Simulation summary

With PBEsol ΔSCF on r²SCAN+rVV10 geometries, we obtain for an O atom (in C2H3O2; bonded to C, and to Mg of the surface; accepting an H bond from O; one of 2 alike) of reacted acetic acid (split into C2H3O2 (on Mg) and H (on O)) on bare (100) face of MgO (surface concentration Γ = 0.71 nm⁻²) (remark: other products may be lower) a core-level O 1s binding energy (from the vacuum level of the adsorbate-free surface, calibrated to one measured line) of 536.14 eV and a core-level O 1s binding-energy shift (relative to the substrate's own line) of 2.10 eV.
With LAK + defect scattering theory, we obtain for zirconium displaced off-center from the cobalt lattice site in cobalt disilicide (CoSi2) [#225] (remark: not checked against measurements; may not be converged with the cell's size) a residual resistivity in the dilute limit of 21.5 μΩ cm per at.%.
With r²SCAN+rVV10, we obtain for SiH4 adsorbate on the clean (100) surface of copper (adsorbed as the whole molecule, 0.99 per square nanometre) (remark: at best metastable, as a reacted form is lower in r2SCAN+rVV10) a deformation energy of the surface of 0.06 eV, a deformation energy of the adsorbate of 1.35 eV, an interaction energy of the deformed adsorbate and surface of -2.19 eV, a nonlocal dispersion term of the adsorption energy of -0.25 eV, a zero-point energy change on adsorption of -0.02 eV and a highest harmonic wavenumber of the adsorbate of 2196 cm-1.
With scalar-relativistic CCSD(T), we obtain for the isolated neutral Zr–Pb diatomic system (ΔE = E_pair − ΣE_atom, lowest electronic state identified) (remark: not checked against measurements; lacks spin-orbit coupling, which matters here) an interaction energy (2 Å apart) of 4.140 eV, an interaction energy (2.2 Å apart) of 0.316 eV and an interaction energy (2.4 Å apart) of -1.060 eV.
Calculations on ordinary Ga–O bond in the vicinity of the interface of amorphous Al2O3 on amorphous InGaZnO4 (2.3 Å into the amorphous InGaZnO4 from interface 1, total charge 0, reaction: among the atoms of Ga-O + H2, a step that breaks Ga-O, In-O, In-O, In-O, Zn-O, Zn-O, Zn-O, O-Al and H-H and forms In-O, In-O, Zn-O, Zn-H, Zn-O, O-H and O-Al) with HISS (remark: one path at one site in one model; a more direct path may be much lower; may include a change elsewhere in the stack; not checked against measurements) yield a forward barrier of 1.04 eV and a reverse barrier of 0.65 eV.
With ωB97X-D3(BJ), we obtain for the transition state of the gas-phase ligand exchange Ru(C2H5)Cp(CO)2 + AlH3 → RuH(C2H5)(CO)2 + AlH2Cp (singlet channel, step 1 out of 2) a Ru-C distance (bond that the reaction breaks) of 2.27 Å, a Ru-C Mayer bond order (bond that the reaction breaks) of 1.22, a Al-H distance (bond that the reaction breaks) of 1.60 Å, a Al-H Mayer bond order (bond that the reaction breaks) of 0.78, a Ru-H distance (bond that the reaction forms) of 2.36 Å and a Ru-H Mayer bond order (bond that the reaction forms) of 0.15.
Calculations on the reaction Ru(acac)2(CO)2* → Ru(CH3C(O)CHC(CH2)O)(acac)(CO)2* + H* on Ru(0001) precovered with 1.9 acac per nm² (1.59 nm² cell, acac: acetylacetonate) with harmonic transition-state theory on optB88-vdW//rev-vdW-DF2 (remark: the same calculation in rev-vdW-DF2 missed its lab check on clean surfaces' barriers; any barrier to entering the layer is left out; may be too fast, as any rise to the separated fragments isn't counted) yield a log10 of the reaction probability per collision from the gas (300 °C, if the layer doesn't block it) of 0.0.
Calculations on the gas-phase reaction Ru(EtCp)(dmpd) + Si(OH)4 → Ru(OSi(OH)3)(EtCp) + Hdmpd (second reactant: a molecular model of a silanol, in a model with no Si-H; surface modeled: silica; Hdmpd: 2,4-dimethyl-1,3-pentadiene, dmpd: 2,4-dimethylpentadienyl) with PBE0-D3(BJ)//ωB97X-D3(BJ) (remark: not checked against measurements; the saddle lies below the separated products; part of the path wasn't followed, so the barrier may be higher) yield an activation enthalpy at 298 K (from separated reactants, singlet path) of 59.3 kJ/mol.
Calculations on the H2O/C54-TiSi2(001) adsorption system with a bare substrate (adsorbed as the whole molecule, 0.64 per square nanometre) with RPBE (remark: not checked against measurements; the thin slab distorts; the surface is metastable, as it has a lower form) yield an adsorption energy (negative if bound) of -0.56 eV.
With r²SCAN+rVV10, we obtain for the (010) 180° domain wall in orthorhombic Pca21 Hf0.5Zr0.5O2 (with the tetragonal pattern kept and the polar layers in register, cations ordered in planes that alternate along c) (remark: not checked against measurements) a wall energy of 368.6 mJ/m², a barrier for the whole wall to move one step (with oxygen staying in its cation tetrahedron) of 42.5 mJ/m², a field that removes the barrier for the whole wall to move at 0 K (with oxygen staying in its cation tetrahedron) of 2.9 MV/cm, a change in polarization across the wall (with oxygen staying in its cation tetrahedron) of 107.8 μC/cm² and an expansion across the wall of 9 pm.
With r²SCAN+rVV10, we obtain for the reaction Hf(CH3)* + F* + Al(CH3)3(g) → Hf(CH3)2* + AlF(CH3)2(g) at a top Hf atom (originally bonded to 6 F) on amorphous HfOF2 (1.39 nm² cell) (remark: not checked against measurements; one site of one small amorphous model) a reaction energy of the ligand's uptake of 0.39 eV.
With HSE06 + transition-state theory with r²SCAN prefactors, we obtain for H interstitial defect in amorphous InGaZnO4 (168-atom supercell, sample 6) (remark: a learned potential made the glass; the activation energy is too high, to judge by measurements) an activation energy of the defect's diffusivity (charge +1, 100 to 400 °C) of 1.35 eV and a log10 of the diffusivity's Arrhenius prefactor in cm²/s (charge +1, 100 to 400 °C) of -1.6.
With optB88-vdW//r²SCAN+rVV10, we obtain for the reaction [C2H4O]H* + HfCl4 → [C2H4O]HfCl3* + HCl at a full inhibitor layer of ethanol (bound by EtOH → C2H5O* + ½ H2; 4.2 per nm²) on clean platinum (111) surface (slab cell with a surface area of 1.67 nm²) (remark: not checked against measurements; from a constrained structure, not a true saddle; the reference layer relaxed to a lower form) a transition-state energy (relative to the separated reactants) of -0.28 eV and an activation barrier (from the adsorbed state) of 1.15 eV.
With LAK on r²SCAN geometries, we obtain for a Ga atom (with a share of the trapped electrons; neighbours O at 1.88, 1.90 and 1.91 Å; nearest metal Ga at 2.49 Å; 3.48 Å from the defect) at interstitial H (charge -1; as a hydroxyl; nearest metals Ga at 2.6 Å, Ga at 2.6 Å, Ga at 2.8 Å, Ga at 2.8 Å and Ga at 2.9 Å) in amorphous Ga2O3 (remark: such values missed their lab check; a learned potential made the glass; metals trap two of the electrons, and in HSE06 such forms are almost never as stable as charge +1) a quadrupole coupling C_Q of ⁷¹Ga of -26.2 MHz and a field-gradient asymmetry η of 0.50.
Calculations on a Bi-for-Si substitution in β-trisilicon tetranitride (charge -1, atom: N with 2 Si at 1.70 Å and 1 Bi at 2.18 Å, 1.9 Å from the defect) with HSE06 ΔSCF on r²SCAN geometries (remark: such values missed their lab check) yield a core-level N 1s binding-energy shift (relative to the same site in the perfect crystal) of -1.40 eV and a core-level N 1s binding-energy shift (relative to the mean over N's sites in the perfect crystal) of -1.30 eV.
With r²SCAN+rVV10, we obtain for rock salt GaN with O on 12.5% of the anion sites and compensating vacancies on 4.17% of the cation sites (stress-free, Ga46N42O6 cell) a volume per cation site of 18.74 Å³.